Computed values

Q: What does DFT (PBEsol) give for TiSi2C3 (space group P3m1) (-4.5% biaxial strain in the (0001) plane, other dimensions held) (remark: doubtful: the result may have an error that comes from the set-up or the analysis)?
A: The electron effective mass is 0.87 electron masses.

Q: What does GFN1-xTB (tight binding) give for GeSi3C3Sn (space group P3m1) (remark: without LO-TO splitting)?
A: The highest zone-center phonon is 768 cm⁻¹.